Computed values

Ti₄Nb₃Pt₂ (P3̄m1) | r²SCAN | formation energy -0.53 eV atom⁻¹